First-principles data

When the v_Ca defect in tetragonal Al4Ca (I4/mmm) is calculated with RPBE + defect scattering theory (remark: not checked against measurements), the orientationally averaged specific residual resistivity (dilute limit) is 5.05 μΩ cm per at.%.
We ran HSE06-D3(BJ)//r²SCAN+rVV10 on the reaction CH2* → CH* + H* (decomposition of an adsorbed fragment; the group's H moves to a surface Si atom that is bonded to its site) bridging neighbouring atoms of two dimers in one row (Si and Si) on otherwise clean Si(001)-2×1 (2.36 nm² cell) (remark: not checked against measurements) and found that its reaction energy to the product at the most stable site found is -0.13 eV.
When Ru migration by the vacancy mechanism in TiB2 (P6/mmm) (on Ti's site, paired with a vacancy of Ti, rich limits set by the pure elements or spontaneous vacancies, ignoring other compounds) is calculated with RPBE on r²SCAN geometries (remark: the same calculation in r2SCAN missed its lab check; may not be converged with the cell's size; diffusion in real samples may be far faster), the activation energy for diffusion including vacancy formation in the titanium-rich limit is 9.67 eV and the activation energy for diffusion including vacancy formation in the boron-rich limit is 6.57 eV.
When an O atom (in F4HOW; bonded to H and W; donating an H bond to O) of the adsorbed product of the step O-WF5* + H2O → O-WF4(OH)* + HF (earlier: WF6 binds at O-H and loses F as HF) on α-cristobalite SiO2(101) surface with 4.9 single silanol groups per nm² (adsorbed at an areal density of 0.61/nm²) is calculated with PBEsol ΔSCF on r²SCAN+rVV10 geometries (remark: its lab check passed, but had no case like this; the product may have lower forms), the O 1s binding energy (referenced to the vacuum level of the adsorbate-free surface, calibrated to one measured line) is 538.30 eV and the ΔEB(O 1s) relative to the substrate line is 0.35 eV.
When the dissociation of adsorbed (CH3)2NNH2 into adsorbed CH3N(CH3)NH and H on the N/Ti-terminated TiN(100) surface is calculated with r²SCAN+rVV10//rev-vdW-DF2 (remark: the same calculation in rev-vdW-DF2 missed its lab check), the energy barrier for the surface reaction from the adsorbed initial state is 0.67 eV and the apparent activation energy relative to the gas-phase reactant is -0.63 eV.
When molecular O2 at an interstitial site in a-In-Ga-O (In:Ga atomic ratio 1:5) (charge -2, as a peroxide ion, with O bonded to Ga at 2.00 Å, In at 2.23 Å, and O bonded to Ga at 1.97 Å) is calculated with r2SCAN meta-GGA (remark: a learned potential made the glass), the internuclear separation of the bonded O–O pair is 1.475 angstrom, the ω_max of the defect (harmonic, host fixed) is 875 cm⁻¹ and the average Bader effective charge of the O in question is -0.70 e.
We ran r2SCAN meta-GGA on molybdenum interstitial in amorphous WSi2 (inserted into the largest voids, then relaxed, average over sites) (remark: a learned potential made the glass) and found that its Bader charge of Mo at the saddle point of the lowest-barrier hop is 0.22 e, its atomic volume of Mo from Bader analysis, saddle point of the easiest hop is 15.2 Å3, its magnetic moment of Mo at the easiest hop's saddle is 0.0 μ_B and its first-neighbor distance of Mo at the saddle of the hop with the lowest activation energy is 2.37 angstrom.
We ran LAK ΔSCF on r²SCAN geometries on a hydroxyl's O at an O vacancy holding two H (charge +2) in low-density amorphous InGaZnO4 (5.53 g/cm³) (remark: a learned potential made the glass; without the cell's charged background, about 0.2 eV higher per unit of positive charge; some sites include a lasting rearrangement of the glass) and found that its average O 1s binding energy shift of 8 sites with respect to the O average in the defect-free film is 1.90 eV, its O 1s core-level binding energy shift relative to the O average in the defect-free film (minimum over 8 sites) is 1.21 eV and its O 1s core-level shift (CLS) from the mean O 1s BE of the defect-free film, maximum across 8 sites is 2.49 eV.
When the reaction Rh(C2H4)2(acac)(g) + 14 HCOOH(g) → Rh(s) + 23 CO(g) + 29/2 H2(g) + 7 H2O(g) (acac: acetylacetonate) is calculated with CCSD(T) with measured sublimation enthalpies, the 298 K reaction enthalpy is 12.96 eV.
When one Cd atom on free-standing monolayer h-BN with a six-atom hole (one ring) is calculated with r²SCAN+rVV10 (remark: not checked against measurements; the atom falls into the opening, which then holds it; leaving the opening costs more), the through-sheet diffusion barrier from where the atom lands is 0.00 eV.
We ran DFT (PBEsol) on polar o-ZrO2 with 3.12% of the cations replaced by Mg and 1.56% of the O sites left vacant as compensation ((001)-oriented film at -3% epitaxial strain, biaxial, one Zr31MgO63 special quasirandom structure, uniform switching in which polar layers become spacers and vice versa) (remark: not checked against measurements) and found that its polarization reversal barrier is 48.8 meV per formula unit, its energy of the switched state referenced to the as-built state, dopants staying on the same sites is 28.3 meV per formula unit and its spontaneous polarization Ps (half the switched charge along c) is 59.1 μC/cm2.
When a two-atom system of uncharged Ag and Bi in free space (lowest state found, impact parameter b = 0, vs. Ecm) is calculated with scalar-relativistic r²SCAN (remark: not checked against measurements), the internuclear separation at closest approach for E = 300 eV is 1.025 angstrom, the internuclear separation at closest approach for E = 1000 eV is 0.768 angstrom and the internuclear separation at closest approach for E = 3000 eV is 0.564 angstrom.
When Fe replacing Pt at the peak of the γ-surface path for a 1/6[11-2] displacement on (111) in cubic platinum (Fm-3m) is calculated with r2SCAN meta-GGA (remark: not checked against measurements; this method probably overstates the magnetism), the segregation energy at the site closest to the fault plane (negative = bound) is 0.053 eV, the ΔE_seg (most favorable site near the fault, negative = segregation favored) is -0.034 eV and the change in fault energy per 1% of sites, estimated for a dilute random solid solution is -2.6 mJ/m².
When tetragonal (P42/nmc) ZrO2 with Ga on 3.12% of the cation sites, Sc on 3.12% of the cation sites and compensating vacancies on 1.56% of the O sites (stress-free, one quasi-random Zr30GaScO63 cell) is calculated with r2SCAN meta-GGA (remark: not checked against measurements), the mean optical dielectric constant is 5.02.
We ran scalar-relativistic MP2 on a two-atom system of uncharged Rb and Hg in free space (lowest potential curve found, separated-atom asymptote set to zero) (remark: not checked against measurements) and found that its interatomic potential energy U(r) at r = 3 Å is 0.297 eV, its interatomic potential energy U(r) at r = 3.25 Å is 0.088 eV and its interatomic potential energy U(r) at r = 3.5 Å is -0.004 eV.
We ran CCSD(T)//ωB97X-D3(BJ) on the gas-phase ion-pair formation e⁻ + LaCl → La⁺ + Cl⁻ + e⁻ (remark: not checked against measurements; a ground state's spin is unsure; an atom's spin-orbit lowering may be too small) and found that its thermodynamic threshold energy at 0 K is 7.15 eV.
When the SiH3SiH2–ScSi(010) adsorption system (scandium/silicon surface termination, Miller indices in the c < a < b setting) is calculated with rev-vdW-DF2, the shortest Si-Sc distance (adsorbate Si, surface Sc) is 2.83 angstrom, the shortest H-Sc distance (adsorbate H, surface Sc) is 2.10 angstrom, the maximum Si-H bond length within the adsorbate is 1.57 angstrom and the length of the Si–Si bond in the adsorbed state is 2.36 angstrom.
When the aqueous cleavage of the Sb-O bond of Sb(OH)2-OSb(OH)2 (a cluster model of the native oxide of a III-V compound of Sb) by water (extra explicit H2O: 3, medium: pure water, path: associative, not the lowest found) is calculated with ωB97M-V/C-PCM//B3LYP-D4 (remark: this method missed its lab check; rough, as a constrained structure stands in for a saddle), the Gibbs free energy barrier at 25 °C (largest rise from the reactants or any preceding minimum) is 82.5 kJ mol⁻¹.
When N on O's site in HfO2 (Pca21) (charge 0, spin 1/2, on the O site with 3 Hf at a mean 2.10 Å, about C1 symmetry, nucleus: O with 4 Hf at 2.12 to 2.26 Å, 2.8 Å from the atom with the most spin) is calculated with PBEsol on HSE06 geometries (remark: the electron may be partly the host's own), the isotropic part of the ¹⁷O hyperfine tensor is -6.72 MHz, the A_dip(¹⁷O) (A∥ = A_iso + 2A_dip) is -4.90 MHz, the ¹⁷O quadrupole coupling constant is -1.05 MHz and the Voronoi spin population of the atom is 0.031 electrons.
We ran r²SCAN on HSE06 geometries on the F_O-v_Al complex in sapphire (alumina) (charge -1, spin 1/2, about C1 symmetry, nucleus: F with 3 Al at 1.84 to 2.05 Å, part of the defect, 3.1 Å from the atom with the most spin) (remark: in a test radical the isotropic part was over 25% off the all-electron value) and found that its a_iso(¹⁹F) is -3.54 MHz and its ¹⁹F axial hyperfine parameter (A∥ − a_iso)/2 is 2.69 MHz.
We ran r²SCAN+rVV10 on AlN(0001) with 75% of the surface Al atoms terminated by NH2 and 25% by NH3, after adsorption of 4.0 HF/nm² (surface unit cell of 1.00 nm²) (remark: the polar slab has an unscreened field) and found that its mean q_Bader(N) before modification, lifted surface N bonded to 1 added H atoms is -1.49 e and its Bader charge after modification (mean), lifted surface N bonded to 1 added H is -1.13 e.
We ran RPBE//rev-vdW-DF2 on the cubic trimolybdenum silicide (110) surface (Pm-3n) (outer planes as cut: Mo2/Si2/Mo2/Mo2 at depths of 0.0/0.9/1.7/2.6 Å) (remark: not checked against measurements) and found that its workfunction is 3.75 eV.
We ran PBEsol ΔSCF on r²SCAN+rVV10 geometries on a C atom (in C3H12HfN3; bonded to 3 H and N) of the adsorbed product of the step N-Hf(NH2)(NEtMe)2* + NH3 → N-Hf(NH2)2(NEtMe)* + HNEtMe (earlier: Hf(NEtMe)4 binds at N-H and loses NEtMe as HNEtMe, then NH3 replaces the grafted group's NEtMe with NH2, releasing HNEtMe) on β-Si3N4 (0001) with surface densities of 6.0 nm⁻² for NH2 and 6.0 nm⁻² for NH (adsorbed at an areal density of 0.67/nm²) (remark: not checked against measurements; the product may have lower forms) and found that its ΔBE(C 1s) relative to C bonded to 3 H and 1 N in Hf(NEtMe)4(g) is -1.26 eV.
We ran detailed balance with unit sticking on r²SCAN+rVV10//rev-vdW-DF2 on a C2H4 adsorbate on γ-phase TiAl(110) with Al termination (remark: the same calculation in rev-vdW-DF2 missed its lab check on binding energies; the slab's lower magnetic state isn't used) and found that its base-10 logarithm of the desorption rate constant in s⁻¹ at 200 °C is 12.7, its base-10 logarithm of the desorption rate constant in s⁻¹ at 300 °C is 13.4 and its base-10 logarithm of the desorption rate constant in s⁻¹ at 400 °C is 13.9.